First-principles data

According to r2SCANh, indium molybdenum oxide (In₂MoO₆) in P4₂/mnm, no. 136 has a magnetic moment of 0.00 μB per atom.

According to r²SCAN, Cu3AsSe4 in I-42m has a density of 5.64 g/cm³, an energy above competing phases of -7 meV/atom, a cohesive energy of 3.28 eV/atom and a states at Fermi level of 0.24 per eV per atom. In experiments on it, the density is 5.61 g/cm³.

According to r²SCAN, a neutral Si vacancy in CeSiO4 in I41/amd (Si-rich) has a formation energy of 12.07 eV.

At the r2SCAN+U level, purpurite (MnPO₄) shows a volume of 11.0 Å³ per atom.